Calculated properties

Q: What does transition-state theory on RPBE with r2SCAN+rVV10's prefactor give for Cu/Cu(111), single adatom at a B-type step (remark: the same calculation in r2SCAN+rVV10 missed its lab check on barriers)?
A: The jump rate per path over the step edge to the lower terrace at 25 °C is 360000 s⁻¹, the jump rate per path over the step edge to the lower terrace at 100 °C is 8.2e+06 s⁻¹, the jump rate per path over the step edge to the lower terrace at 250 °C is 2.9e+08 s⁻¹ and the jump rate per path over the step edge to the lower terrace at 400 °C is 2.1e+09 s⁻¹.